Computed values

We ran r2SCAN meta-GGA on Ho3Ni6Al2 (space group Im-3m) and found that its principal component of the electric field gradient at the nickel site is -3.03 ×10²¹ V/m², its η$_Q$(Ni) is 0.13, its absolute value of the nuclear quadrupole coupling constant of nickel is 11.9 MHz, its highest Ni NQR frequency is 5.95 MHz, its principal component of the electric field gradient at the aluminum site is 2.13 ×10²¹ V/m² and its η$_Q$(Al) is 0.00.
When Y2RhSe (space group Cmcm) is calculated with r2SCAN meta-GGA, the principal component of the electric field gradient at the rhodium site is 2.97 ×10²¹ V/m², the η$_Q$(Rh) is 0.27, the principal component of the electric field gradient at the selenium site is 2.60 ×10²¹ V/m² and the η$_Q$(Se) is 0.58.
When FeIr$_3$ (space group P4/mmm) is calculated with r2SCAN meta-GGA, the principal component of the electric field gradient at the iron site is -1.46 ×10²¹ V/m² and the η$_Q$(Fe) is 0.00.
We ran r2SCAN+rVV10 on C$_2$H$_8$N$_2$S$_2$Zn$_2$ (space group Pbca) and found that its principal component of the electric field gradient at the nitrogen site is -6.52 ×10²¹ V/m², its η$_Q$(N) is 0.42, its absolute value of the nuclear quadrupole coupling constant of nitrogen is 3.22 MHz, its highest N NQR frequency is 2.75 MHz, its principal component of the electric field gradient at the zinc site is 2.04 ×10²¹ V/m² and its η$_Q$(Zn) is 0.29.
We ran r2SCAN meta-GGA on TaWC (space group P3m1) and found that its principal component of the electric field gradient at the tantalum site is -6.65 ×10²¹ V/m², its η$_Q$(Ta) is 0.00, its absolute value of the nuclear quadrupole coupling constant of tantalum is 510 MHz, its highest Ta NQR frequency is 109 MHz, its principal component of the electric field gradient at the tungsten site is -17.2 ×10²¹ V/m² and its η$_Q$(W) is 0.00.
We ran r2SCAN+rVV10 on NaYSn$_2$Br$_8$ (space group P2/m) and found that its principal component of the electric field gradient at the sodium site is 0.43 ×10²¹ V/m², its η$_Q$(Na) is 0.50, its absolute value of the nuclear quadrupole coupling constant of sodium is 1.09 MHz, its highest Na NQR frequency is 0.566 MHz, its principal component of the electric field gradient at the yttrium site is 1.00 ×10²¹ V/m² and its η$_Q$(Y) is 0.36.
We ran r2SCAN+U on Pb2Cu(AsO4)2 (space group C2/m) and found that its principal component of the electric field gradient at the arsenic site is -4.58 ×10²¹ V/m², its η$_Q$(As) is 0.73, its absolute value of the nuclear quadrupole coupling constant of arsenic is 34.5 MHz and its highest As NQR frequency is 18.7 MHz.
We ran r2SCAN meta-GGA on Y2WMoC3 (space group Cm) and found that its principal component of the electric field gradient at the tungsten site is -20.6 ×10²¹ V/m², its η$_Q$(W) is 0.18, its principal component of the electric field gradient at the molybdenum site is -8.17 ×10²¹ V/m², its η$_Q$(Mo) is 0.29, its absolute value of the nuclear quadrupole coupling constant of molybdenum is 4.35 MHz and its highest Mo NQR frequency is 1.28 MHz.